Computed values

crystal; functional; remark; harmonic Gibbs free energy of adsorption at 10 Pa and 200 °C [eV]; harmonic Gibbs free energy of adsorption at 10 Pa and 300 °C [eV]; harmonic Gibbs free energy of adsorption at 10 Pa and 400 °C [eV]
Si₂H₆ on the (111) surface of molybdenum; r2SCAN+rVV10//rev-vdW-DF2; "the same calculation in rev-vdW-DF2 missed its lab check on binding energies; some starts fell apart, so it may be short-lived"; -1.10; -0.84; -0.58
MoF₄/β-Mo₂N(001) (mixed Mo/N termination); r2SCAN+rVV10//rev-vdW-DF2; "the same calculation in rev-vdW-DF2 missed its lab check on binding energies; may include the slab's own magnetism"; -4.32; -3.99; -3.67
CH₂CO on the (0001) surface of ruthenium; RPBE//rev-vdW-DF2; the same calculation in rev-vdW-DF2 missed its lab check on binding energies; 0.24; 0.51; 0.78
N(CH₃)₃ on Al/Rh-terminated RhAl(110); optB88-vdW//rev-vdW-DF2; the same calculation in rev-vdW-DF2 missed its lab check on binding energies; 0.16; 0.41; 0.65